DFT results

Cu3PS4 [Pmn21] by DFT-PBEsol → formation energy -0.3 eV per atom